{"formula": "a-SiO2 slab with 4.1 surface OH per nm²", "case": "reaction OH* + PhCOOH → C7H5O2* + H2O (PhCOOH = benzoic acid), cell footprint 1.45 nm²", "xc": "optB88-vdW//r²SCAN+rVV10", "remark": "r2SCAN+rVV10 missed its lab check on barriers; an unconfirmed saddle; one patch of a glass that a learned potential made; the slab has a lower form", "activation barrier (from the adsorbed state) [eV]": 1.20, "transition-state energy (relative to the separated reactants) [eV]": -0.43}
{"formula": "otherwise adsorbate-free Si(001)-(2×1)", "case": "reaction Br* + H* → HBr(g) (recombinative desorption) at the two atoms of one dimer (Si-Br and Si-H), cell cross-section 2.36 nm² parallel to the surface", "xc": "HSE06-D3(BJ)//r²SCAN+rVV10", "remark": "r2SCAN+rVV10 missed its lab check on barriers; a lower path may exist; no saddle was found", "activation barrier [eV]": 2.97}
{"formula": "Ir(111) with 8.8×10¹⁴ F/cm² on its terrace", "case": "etch step *IrF4 + *F → IrF5(g) (the Ir is an adatom, and takes F from the terrace), simulation cell with a 1.02 nm² cross-section parallel to the surface", "xc": "r²SCAN+rVV10", "remark": "not checked against measurements; its electronic state is in doubt", "activation barrier (from the start of the path) [eV]": 0.66, "reverse barrier (from the adsorbed products) [eV]": 0.17}
{"formula": "Cu(111) with 1.1×10¹⁴ Cl/cm² on its terrace", "case": "etch step *Cu + *Cl → CuCl(g) (the Cu is an adatom, and takes Cl from the terrace), simulation cell with a 0.88 nm² cross-section parallel to the surface", "xc": "RPBE//r²SCAN+rVV10", "remark": "not checked against measurements; a higher saddle may lie on the way", "activation barrier [eV]": 0.08, "reverse barrier (from the adsorbed products) [eV]": 0.26, "overall barrier (largest rise from any state to a later one, desorption included) [eV]": 1.62}
{"formula": "hydroxyl-terminated hexagonal La2O3(0001) with a surface OH density of 10.0 nm⁻²", "case": "reaction O-H* + O-HfCl3* → (O)2HfCl2* + HCl (later ligand exchange; following O-H* + HfCl4 → O-HfCl3* + HCl; the grafted Hf is bonded to one O and two OH of the surface), cell cross-section 1.20 nm² parallel to the surface", "xc": "rev-vdW-DF2//r²SCAN+rVV10", "remark": "r2SCAN+rVV10 missed its lab check on barriers; a lower path may exist; the saddle may be that of another motion", "activation barrier [eV]": 1.59, "reverse barrier (from the adsorbed products) [eV]": 0.13, "overall barrier (largest rise from any state to a later one, desorption included) [eV]": 1.87}
{"formula": "hydroxylated α-Al2O3(0001), with 15.3 bridging OH per nm²", "case": "reaction O-MoCl4* + H2O → O-MoCl3(OH)* + HCl (co-reactant's ligand exchange; following O-H* + MoCl5 → O-MoCl4* + HCl; the grafted Mo is bonded to one O of the surface), 1.37 nm² cell", "xc": "rev-vdW-DF2//r²SCAN+rVV10", "remark": "r2SCAN+rVV10 missed its lab check on barriers", "activation barrier (from the adsorbed state) [eV]": 0.82, "transition-state energy (relative to the separated reactants) [eV]": 0.12, "reverse barrier (from the adsorbed products) [eV]": 0.39, "overall barrier (largest rise from any state to a later one, desorption included) [eV]": 0.96}
{"formula": "amorphous Ta2O5 with 4.7 OH per nm², carrying the product of O-H* + MoO2Cl2 → O-MoO2Cl* + HCl", "case": "reaction MoO2Cl* + H2 → MoHO2* + HCl, cell footprint 1.27 nm²", "xc": "HSE06-D3(BJ)//r²SCAN+rVV10", "remark": "not checked against measurements; one patch of a glass that a learned potential made; the precursor's own reaction is doubtful; the reference surface relaxed to a lower form; the slab has a lower form", "activation barrier (from the adsorbed state) [eV]": 1.43, "transition-state energy (relative to the separated reactants) [eV]": 1.32, "reaction energy (from the separated reactants to the adsorbed products) [eV]": 0.95, "reaction energy (from the separated reactants to the separated products) [eV]": 1.36, "desorption energy of the gaseous product [eV]": 0.41}
{"formula": "amorphous Si3N4 with 4.3 NH2 and 4.3 NH per nm²", "case": "reaction N-H* + Hf(NEtMe)4 → N-Hf(NEtMe)3* + HNEtMe (Hf(NEtMe)4 = tetrakis(ethylmethylamido)hafnium) at a full inhibitor layer of acetylacetone (enol) (bound by Hacac + NH2* → C5H7O2* + NH3; 3.4 per nm²), less one molecule per cell,, 1.16 nm² cell", "xc": "optB88-vdW//r²SCAN+rVV10", "remark": "not checked against measurements; crowded by its periodic images; from a constrained structure, not a true saddle; its edge-sharing tetrahedra may be unusually reactive; one patch of a glass that a learned potential made; the slab has a lower form", "activation barrier (from the adsorbed state) [eV]": 2.54}
{"formula": "Cu2O(100) with 5.6 bridging OH per nm² (a model of copper's native oxide)", "case": "reaction O-H* + HfCpCl3 → O-HfCl3* + CpH (HfCpCl3 = trichloro(cyclopentadienyl)hafnium), 1.43 nm² cell", "xc": "r²SCAN+rVV10", "remark": "this method missed its lab check on barriers; includes a rearrangement of the surface", "activation barrier (from the adsorbed state) [eV]": 1.04}
{"formula": "bare Ru(0001)", "case": "etch step SF6(g) → 3 F (each on 1 Ru) + SF3 (near the surface, with no covalent bond to it), where the SF3 is held as a cation (SF6 breaking its S-F bond), 1.01 nm² cell", "xc": "rev-vdW-DF2//r²SCAN+rVV10", "remark": "not checked against measurements", "activation barrier (from the adsorbed state) [eV]": 0.08, "transition-state energy (relative to the separated reactants) [eV]": -0.10, "reverse barrier [eV]": 2.70, "overall barrier (largest rise from any state to a later one) [eV]": 0.08}
{"formula": "clean (100) surface of TiN", "case": "reaction [C5H4N]* + Ru(dmbd)(CO)3 → [C5H4N]Ru(dmbd)(CO)2* + CO (Ru(dmbd)(CO)3 = tricarbonyl(2,3-dimethylbutadiene)ruthenium) at a full inhibitor layer of pyridine (bound by pyridine → C5H4N* + ½ H2; 4.5 per nm²), less one molecule per cell,, cell footprint 1.78 nm²", "xc": "optB88-vdW//r²SCAN+rVV10", "remark": "not checked against measurements; from a constrained structure, not a true saddle; its electronic state is in doubt", "activation barrier (from the adsorbed state) [eV]": 4.12}
{"formula": "H-covered (000-1) surface of the 4H polytype of SiC, with bilayer steps", "case": "reaction SiH2(g) + H* → SiH3* (insertion in a surface bond) at a surface Si atom at a step's edge, cell cross-section 2.62 nm² parallel to the surface", "xc": "ωB97M-V//r²SCAN+rVV10", "remark": "not checked against measurements", "activation barrier (from the adsorbed state) [eV]": 0.33, "reverse barrier [eV]": 1.68}
{"formula": "hydroxylated monoclinic ZrO2(-111), with 4.5 bridging OH per nm²", "case": "reaction Ru(tmm)(CO)3 → RuC7H6O3* (in which its C bonds to the surface's O; Ru(tmm)(CO)3 = tricarbonyl(trimethylenemethane)ruthenium), 1.33 nm² cell", "xc": "ωB97M-V//r²SCAN+rVV10", "remark": "r2SCAN+rVV10 missed its lab check on barriers", "activation barrier (from the adsorbed state) [eV]": 0.97, "transition-state energy (relative to the separated reactants) [eV]": 0.15}
{"formula": "W(110) with 3.5×10¹⁴ Br/cm² on its terrace", "case": "etch step *WBr3 + *Br → WBr4(g) (the W is an adatom, and takes Br from the terrace), simulation cell with a 1.13 nm² cross-section parallel to the surface", "xc": "rev-vdW-DF2//r²SCAN+rVV10", "remark": "not checked against measurements; its electronic state is in doubt; the initial surface has a lower form; the products lie above the transition state; the saddle covers only part of the step; the saddle may be that of another motion", "activation barrier [eV]": 0.11}
{"formula": "clean Si(001)-2×1 with a single As atom immediately beneath the site", "case": "reaction BH3(g) → BH2* + H* (dissociative adsorption) at the two atoms of one dimer (bare Si and bare Si), cell cross-section 2.36 nm² parallel to the surface", "xc": "HSE06-D3(BJ)//r²SCAN+rVV10", "remark": "r2SCAN+rVV10 missed its lab check on barriers; its electronic state is in doubt", "activation barrier (from the adsorbed state) [eV]": 0.21, "transition-state energy (relative to the separated reactants) [eV]": -1.83, "reverse barrier [eV]": 0.01}
{"formula": "hydroxylated bixbyite In2O3(111), OH_br density = 3.4 nm⁻² (br = bridging)", "case": "reaction O-H* + O-ZnEt* → (O)2Zn* + C2H6 (later ligand exchange; following O-H* + ZnEt2 → O-ZnEt* + C2H6; the grafted Zn is bonded to one O and one OH of the surface), cell cross-section 1.78 nm² parallel to the surface", "xc": "ωB97M-V//r²SCAN+rVV10", "remark": "r2SCAN+rVV10 missed its lab check on barriers; may be largely strain; the saddle covers only part of the step", "activation barrier [eV]": 1.76, "reverse barrier (from the adsorbed products) [eV]": 0.65}
{"formula": "(2×1)-reconstructed Ge(100) surface with each dimer atom capped by a single H", "case": "etch step (*Ge)2(*GeH)GeH + H2O(g) + H2O(g) → (*Ge)2(*GeH)Ge(OH) + H2(g) + H2O(g) (H2O replacing H, with a second H2O as the proton's relay), computational cell spanning 1.28 nm² in the surface plane", "xc": "HSE06-D3(BJ)//r²SCAN+rVV10", "remark": "r2SCAN+rVV10 missed its lab check on barriers", "activation barrier (from the adsorbed state) [eV]": 1.78, "transition-state energy (relative to the separated reactants) [eV]": 1.18, "reverse barrier (from the adsorbed products) [eV]": 1.62, "overall barrier (largest rise from any state to a later one, desorption included) [eV]": 1.78}
{"formula": "clean germanium-terminated silicon (001) surface, 2×1", "case": "reaction Al (adatom) + Ge (top layer) → Al (top layer) + Ge (adatom) (an adatom's exchange into the top layer), cell cross-section 2.36 nm² parallel to the surface", "xc": "rev-vdW-DF2//r²SCAN+rVV10", "remark": "not checked against measurements", "activation barrier [eV]": 0.54, "reverse barrier [eV]": 0.40}
{"formula": "clean β-Ga2O3(010)", "case": "ligand transfer O* + Hacac → O-H* + acac*, which hands acac to a top Ga atom (originally bonded to 3 O), simulation cell with a 1.37 nm² cross-section parallel to the surface", "xc": "r²SCAN+rVV10", "remark": "not checked against measurements; no saddle was found; the barrier from the intact adsorbed state is unknown; the surface is metastable, as it has a lower form", "activation barrier (from the start of the path) [eV]": 0.00}
{"formula": "otherwise clean Si0.5Ge0.5(001)-2×1 with its in-plane lattice constant fixed to that of Si (strain −2.0%)", "case": "reaction BH* → B* + H* (decomposition of an adsorbed fragment; the group's H moves to a surface Si atom that is two bonds from its site) bridging the two atoms of one dimer (Si and Si), cell cross-section 2.36 nm² parallel to the surface", "xc": "rev-vdW-DF2//r²SCAN+rVV10", "remark": "r2SCAN+rVV10 missed its lab check on barriers; one random arrangement of the alloy", "activation barrier [eV]": 1.55, "reverse barrier [eV]": 0.95}
{"formula": "monoclinic HfO2(-111) with hydroxyl coverages of 2.3 OH/nm² (terminal) and 2.3 OH/nm² (bridging)", "case": "reaction O-H* + HfCp2Cl2 → O-Hf(C5H5)2Cl* + HCl (first ligand exchange), cell cross-section 1.31 nm² parallel to the surface", "xc": "HSE06-D3(BJ)//r²SCAN+rVV10", "remark": "r2SCAN+rVV10 missed its lab check on barriers; a higher saddle may lie on the way; a lower path may exist; no saddle was found; the reference surface relaxed to a lower form; the surface rearranged as it relaxed", "activation barrier (from the start of the path) [eV]": 1.77}
{"formula": "β2(2×4) reconstruction of otherwise bare GaAs(001)", "case": "reaction AsH2* + H* → AsH* + H2(g) (elimination from an adsorbed fragment; the group's H leaves with the other site's H) at a threefold atom at the trench's edge and the dimer atom that it bears (Ga-AsH2 and As-H), cell cross-section 2.55 nm² parallel to the surface", "xc": "rev-vdW-DF2//r²SCAN+rVV10", "remark": "not checked against measurements", "activation barrier [eV]": 1.59}
{"formula": "clean (110) surface of GaP", "case": "reaction Zn (adatom) + Ga (top layer) → Zn (top layer) + Ga (adatom) (an adatom's exchange into the top layer), cell cross-section 1.25 nm² parallel to the surface", "xc": "rev-vdW-DF2//r²SCAN+rVV10", "remark": "not checked against measurements", "activation barrier [eV]": 1.27, "reverse barrier (from an intermediate) [eV]": 1.35}
{"formula": "amorphous-phase Nb2O5", "case": "reaction Nb-O + H2O → Nb-OH + H-O of one molecule with one Nb-O bond, single typical site: bond length 1.91 Å, Nb under attack with 5 O neighbors, departing O with 2 Nb neighbors and a bond angle of 151°", "xc": "r²SCAN on r²SCAN+rVV10 geometries", "remark": "barely checked against measurements; a learned potential made the glass; other bonds change too; probably about 0.2 eV too low, to judge by coupled cluster on molecules; the search is unsure in glasses with a metal; includes the molecule's move from another atom, where it may react more easily; the attacked bond doesn't fully break", "activation barrier (from the molecule's lowest state beside the bond) [eV]": 1.47}
{"formula": "bare molybdenum(110)", "case": "reaction EtI → I* + C2H5* (EtI = iodoethane), cell footprint 1.12 nm²", "xc": "rev-vdW-DF2//r²SCAN+rVV10", "remark": "r2SCAN+rVV10 missed its lab check on barriers; a lower path may exist", "activation barrier (from the adsorbed state) [eV]": 0.09, "transition-state energy (relative to the separated reactants) [eV]": -1.31}